crystal & symmetry & system & theory & remark & result \\
\hline
LaCoAl$_{6}$ & P4/mmm & gallium on the aluminum site (Ga$_\text{Al}$) (5-fold site), on 1 of 24 sublattice sites & r2SCAN+SOC & - & substitutional energy -0.57 eV \\
Fe$_{6}$PtPdNi$_{2}$ & P4mm & (110)-oriented surface, film thickness 5.6 Å & r2SCAN meta-GGA & doubtful & electron spin polarization in an energy window around E$_{F}$ -52.83 % \\
Ca$_{2}$Rh$_{3}$As & R$\bar{3}$m & neutral vacancy on the rhodium sublattice (V$_\text{Rh}$), supercell of 24 atoms & DFT (PBEsol) & - & near-Fermi-level density of states (DOS, window half-width ≈ 0.4 eV) 0.520 states/eV per atom \\
VPd$_{2}$NiGe$_{2}$ & P2$_{1}$/m & (001)-oriented surface, film thickness 7.2 Å & DFT (PBEsol) & - & calculated E$_{g}$ 0.00 eV \\
AuAg$_{8}$ & - & (110) thin film, ~12 Å thick ({100} of the parent cubic lattice) & r2SCAN meta-GGA & - & near-Fermi-level density of states (DOS, window half-width ≈ 0.2 eV) 0.286 states/eV per atom \\
Na$_{2}$Li$_{2}$PbSb$_{2}$ & - & (10$\bar{1}$1) thin film, film thickness ~8 Å, plane indexed on the ordered lattice, Ag replacing the outermost Li atoms & HSEsol & - & CBM depth below vacuum 3.50 eV \\
Sr$_{3}$In$_{2}$As$_{4}$ & C2/m & - & DFT (PBEsol) & doubtful: the gap is so narrow that the bands may be crossed or inverted & calculated E$_{g}$ 0.08 eV \\
NaGaGeS$_{4}$ & I$\bar{4}$ & - & HSE06 hybrid DFT & - & calculated largest energy gap near the Fermi level 3.984 eV; calculated E$_{LUMO}$ − E$_{HOMO}$ 3.984 eV \\